Q: What does DFT (r2SCAN) give for decohesion at a (111) layer of interstitial nitrogen atoms in Ir (space group Fm-3m) (nitrogen sheet concentration 3.91/nm², equivalent to 1 in every 4 primitive planar cells, neutral supercell, split at an interlayer distance of 2.22 Å)?
A: The unrelaxed separation energy at an opening displacement of 0.25 Å is 0.541 J/m^2, the unrelaxed separation energy at an opening displacement of 0.37 Å is 0.979 J/m^2, the unrelaxed separation energy at an opening displacement of 0.45 Å is 1.276 J/m^2, the unrelaxed separation energy at an opening displacement of 0.65 Å is 1.952 J/m^2, the unrelaxed separation energy at an opening displacement of 0.9 Å is 2.593 J/m^2 and the unrelaxed separation energy at an opening displacement of 1.4 Å is 3.304 J/m^2.